Simulation summary

GGA-PBEsol gives a (100) slab of Ga5In3Cu4 (P4/mbm) a surface energy γ of 0.5 J/m2.
r2SCAN+rVV10 predicts that a (211) slab of Ga4CoMg (Pmma) (non-spin-polarized) has a surface energy γ of 1.2 J/m2.
r²SCAN gives SnSi2N4 (Fd-3m) a net spin moment of 0.0 Bohr magnetons per atom.
r2SCAN+rVV10 predicts that CaPbN (P4/nmm) has a ΔE vs. competing phases of 29 meV atom⁻¹ and an electronic density of states at the Fermi level N(E_F) of 0.29 per eV per atom.
r2SCAN+rVV10 predicts that a (0001) slab of Tl3AsSe3 (R3m) has a surface energy γ of 0.3 J/m2.
r²SCAN gives the (130) surface of Na2TeO4 (Pbcn) a surface energy γ of 0.6 J/m2.
r²SCAN predicts that a (113) slab of Co5Si (P4/mmm) has a work function Φ of 5.0 eV.
r²SCAN predicts that LiCu3S2 (Pn-3m) has an E_form of -0.5 eV per atom.
r2SCAN+rVV10 gives MgScInS4 (P4122) a V/N of 22 A^3/atom.
HSE predicts that Mg2Ba8Li6NF23 (Immm) has a calculated electronic band gap of 3.8 eV.
r²SCAN gives CaLuSi2 (Pmmn) a shear modulus μ of 57 GPa and an elastic modulus (E) of 136 GPa.
r2SCANh predicts that Sc2Te3 (R-3m) has an E_form of -1.4 eV per atom.